Simulation summary

When a Zn atom (bonded to 4 O; 2.03 Å from the defect) at an O vacancy (charge +2; the missing O was bonded to 1 In, 1 Ga and 1 Zn; nearest metals Zn at 2.0 Å, In at 2.3 Å, Ga at 2.5 Å, Zn at 3.1 Å and In at 3.3 Å) in melt-quenched amorphous InGaZnO4 (quench rate 270 K/ps) is calculated with DFT (r2SCAN) (remark: such values missed their lab check; a learned potential made the glass), the quadrupole coupling C_Q of ⁶⁷Zn is 46.6 MHz and the field-gradient asymmetry η is 0.18. We ran DFT (r2SCAN) on a Zn atom (bonded to 4 O; 3.79 Å from the defect) at an O vacancy holding one H (charge -1; as H on metal; the missing O was bonded to 1 Ga and 2 Zn; nearest metals Zn at 1.8 Å, Zn at 2.1 Å, Zn at 2.7 Å, Zn at 2.7 Å and Ga at 2.9 Å) in amorphous Ga-Zn mixed oxide with a molar Ga-to-Zn ratio of 1:5 (remark: such values missed their lab check; a learned potential made the glass; metals trap two of the electrons, and in HSE06 such forms are almost never as stable as charge +1) and found that its quadrupole coupling C_Q of ⁶⁷Zn is -4.5 MHz and its field-gradient asymmetry η is 0.56. We ran HSE06 on r2SCAN geometries on a Zn atom (neighbours O at 1.92, 1.94, 1.97 and 1.99 Å; nearest metal Ga at 3.16 Å; 2.46 Å from the defect) at interstitial H (charge +1; as a hydroxyl; nearest metals Zn at 2.5 Å, Zn at 2.7 Å, Ga at 2.8 Å, In at 2.8 Å and In at 2.9 Å) in amorphous In-Ga-Zn-O (In:Ga:Zn = 2:2:1) (remark: such values missed their lab check; a learned potential made the glass) and found that its quadrupole coupling C_Q of ⁶⁷Zn is -13.1 MHz and its field-gradient asymmetry η is 0.77. When a Zn atom (bonded to 4 O; 2.62 Å from the defect) at an O vacancy holding two H (charge +2; as one H on metal and a hydroxyl; the missing O was bonded to 2 Ga and 1 Zn; nearest metals Ga at 1.8 Å, Zn at 1.9 Å, Ga at 2.0 Å, Ga at 3.2 Å and Ga at 3.4 Å) in amorphous In-Ga-Zn-O (In:Ga:Zn = 1:1:4) is calculated with DFT (r2SCAN) (remark: such values missed their lab check; a learned potential made the glass), the quadrupole coupling C_Q of ⁶⁷Zn is 19.3 MHz and the field-gradient asymmetry η is 0.24. We ran HSE06 on r2SCAN geometries on a Zn atom (bonded to 4 O; 3.64 Å from the defect) at an O vacancy holding one H (charge +1; as H on metal; the missing O was bonded to 2 In and 2 Ga; nearest metals Ga at 1.8 Å, Ga at 2.0 Å, In at 2.3 Å, In at 2.4 Å and Ga at 3.4 Å) in amorphous In-Ga-Zn-O (In:Ga:Zn = 4:1:1) (remark: such values missed their lab check; a learned potential made the glass) and found that its quadrupole coupling C_Q of ⁶⁷Zn is -27.4 MHz. We ran DFT (r2SCAN) on a Zn atom (bonded to 4 O; 3.35 Å from the defect) at an O vacancy holding one H (charge +1; as H on metal; the missing O was bonded to 1 In and 2 Zn; nearest metals Zn at 1.8 Å, Zn at 1.9 Å, In at 2.8 Å, Zn at 2.8 Å and Zn at 3.3 Å) in amorphous In-Ga-Zn oxide (In:Ga:Zn = 1:1:2) (remark: such values missed their lab check; a learned potential made the glass; the sign means little, as η is near 1) and found that its quadrupole coupling C_Q of ⁶⁷Zn is 13.4 MHz and its field-gradient asymmetry η is 0.91. When a Zn atom (with a share of the trapped electrons; neighbours O at 1.93 and 2.04 Å; nearest metal Zn at 2.48 Å; 2.03 Å from the defect) at an O vacancy holding one H (charge -1; as H on metal; the missing O was bonded to 1 In and 3 Zn; nearest metals Zn at 1.9 Å, Zn at 2.0 Å, Zn at 2.1 Å, In at 2.1 Å and Zn at 3.0 Å) in amorphous In-Zn oxide (In:Zn = 1:3) is calculated with DFT (r2SCAN) (remark: such values missed their lab check; a learned potential made the glass; it may ionize in a larger cell; metals trap two of the electrons, and in HSE06 such forms are almost never as stable as charge +1), the quadrupole coupling C_Q of ⁶⁷Zn is 40.7 MHz and the field-gradient asymmetry η is 0.68. We ran DFT (r2SCAN) on a Zn atom (bonded to 4 O; 2.45 Å from the defect) at interstitial H (charge +1; as a hydroxyl; nearest metals Ga at 2.4 Å, Zn at 2.5 Å, Ga at 2.9 Å, In at 3.0 Å and In at 3.0 Å) in amorphous In-Ga-Zn-O (In:Ga:Zn = 1:3:2) (remark: such values missed their lab check; a learned potential made the glass; the sign means little, as η is near 1) and found that its quadrupole coupling C_Q of ⁶⁷Zn is -10.2 MHz and its field-gradient asymmetry η is 0.96. When a Zn atom (bonded to 4 O; 3.79 Å from the defect) at an O vacancy holding two H (charge 0; as two H on metals; the missing O was bonded to 4 In; nearest metals In at 2.1 Å, In at 2.2 Å, In at 2.2 Å, In at 2.3 Å and Zn at 3.5 Å) in amorphous In-Zn mixed oxide with a molar In-to-Zn ratio of 1:1 is calculated with HSE06 on r2SCAN geometries (remark: such values missed their lab check; a learned potential made the glass), the quadrupole coupling C_Q of ⁶⁷Zn is 17.4 MHz. We ran DFT (r2SCAN) on a Zn atom (bonded to 4 O; 2.95 Å from the defect) at an O vacancy holding one H (charge +1; as H on metal; the missing O was bonded to 1 Ga and 2 Zn; nearest metals Ga at 1.8 Å, Zn at 2.0 Å, Zn at 2.3 Å, Zn at 2.9 Å and Zn at 3.2 Å) in amorphous In-Ga-Zn-O (In:Ga:Zn = 5:1:3) (remark: such values missed their lab check; a learned potential made the glass) and found that its quadrupole coupling C_Q of ⁶⁷Zn is 25.3 MHz and its field-gradient asymmetry η is 0.27. When a Zn atom (bonded to 5 O at 1.99 to 2.21 Å) in amorphous In-Zn mixed oxide with a molar In-to-Zn ratio of 1:5 (defect-free, quenched sample 1) is calculated with r2SCAN with semicore states (remark: such values missed their lab check; a learned potential made the glass; the sign means little, as η is near 1), the quadrupole coupling C_Q of ⁶⁷Zn is 12.4 MHz.